Computed values

[LAK on r2SCAN geometries] a-InGaZnO₄ cooled at a rate of 3 × 10¹² K/s, Zn atom (bonded to 3 O and 1 H; to 4 O without the defect; 1.71 Å from the defect) at an O vacancy holding two H (charge 0; as two H on metals; the missing O was bonded to 1 In, 1 Ga and 2 Zn; nearest metals Ga at 1.9 Å, Zn at 2.2 Å, In at 2.4 Å, Zn at 2.5 Å and Ga at 3.5 Å) (remark: such values missed their lab check; a learned potential made the glass): quadrupole coupling C_Q of ⁶⁷Zn = 12.6 MHz